[r²SCAN molecular dynamics] disilicon dinitride oxide, Si PKA, sinoite structure, axes c < b < a, bonded to 3 N and 1 O, 200-atom cell at 0 K, kicked about 3° off [010], 31° from pointing at a bonded neighbour, on a line that passes 0.9 Å from the N atom 1.5 Å ahead (remark: this method missed its lab check in oxides): threshold displacement energy for any permanent damage = 49.1 eV, threshold displacement energy for Frenkel pair formation (not necessarily involving the struck atom) = 49.1 eV
[r²SCAN molecular dynamics] gallium antimonide [F4̄3m], Sb PKA, bonded to 4 Ga, 144-atom cell at 0 K, kicked along [-0.08 -1 -0.75], 33° from pointing at a bonded neighbour, on a line that passes 0.7 Å from the Sb atom 4.3 Å ahead (remark: not checked against measurements): threshold displacement energy for any permanent damage = 16.4 eV, threshold displacement energy for Frenkel pair formation (not necessarily involving the struck atom) = 16.4 eV
[r²SCAN molecular dynamics] GaP [F-43m], recoiling Ga atom, bonded to 4 P, 144-atom cell at 0 K, kicked along [-1 1 0.2], 43° from pointing at a bonded neighbour, on a line that passes 0.5 Å from the Ga atom 3.8 Å ahead (remark: not checked against measurements): threshold displacement energy for any permanent damage = 12.5 eV, threshold displacement energy for Frenkel pair formation (not necessarily involving the struck atom) = 12.5 eV
[r²SCAN molecular dynamics] BN, recoiling B atom, hexagonal BN structure, bonded to 3 N, 192-atom cell at 0 K, at r2SCAN+rVV10's lattice, kicked along [0.82 0.18 -1 0.92], 69° from pointing at a bonded neighbour, on a line that passes 0.7 Å from the B atom 4.3 Å ahead (remark: not checked against measurements): threshold displacement energy for any permanent damage = 34.2 eV, threshold displacement energy for Frenkel pair formation (not necessarily involving the struck atom) = 34.2 eV
[r²SCAN molecular dynamics] aluminum trifluoride, F PKA, α-AlF3 structure, bonded to 2 Al, 176-atom cell at 0 K, kicked about 3° off the line of one of its bonds, away from that neighbour, 29° from pointing at a bonded neighbour, 57° from the c axis, on a line that passes 0.8 Å from the F atom 5.0 Å ahead (remark: not checked against measurements): threshold displacement energy for any permanent damage = 37.4 eV, threshold displacement energy for Frenkel pair formation (not necessarily involving the struck atom) = 37.4 eV